HgCdSeTe in Pmm2, #25, constrained to the HgZnSeTe lattice | PBE+D3 (remark: without LO-TO splitting) | top optical phonon 210 cm⁻¹
Ga$_{3}$AlAs$_{3}$Bi in Pm, #6 | PBE | theoretical band gap 0.00 eV
3C-SiC, -1.5% axial strain in the [001] direction | MEAM (force field) | energy relative to the unstrained cell 2.311 meV/atom | uniaxial stress, positive in tension -4.736 GPa
Al$_{3}$B$_{5}$As$_{8}$ in Pm, #6 | rev-vdW-DF2 | shortest distance from B to its first shell of neighbours 1.731 Å | longest distance from B to its first shell of neighbours 2.154 Å
RuCoSi4 in R-3m, at 3 GPa | r2SCAN | density of states within about 0.2 eV of the Fermi level 0.280 states/eV per atom
VCuI$_{2}$F in C2/m, #12 | PBEsol | shortest distance from V to its first shell of neighbours 1.986 Å | longest distance from V to its first shell of neighbours 1.986 Å
Co$_{3}$Pd in C2/m, #12, constrained to the Co$_{3}$Cu lattice | BLYP | net moment 1.35 μB per atom
ZrTiPb$_{2}$ in Pmma, #51, +1% axial strain in the [100] direction | PBE (remark: doubtful) | volume 23.3 Å³ per atom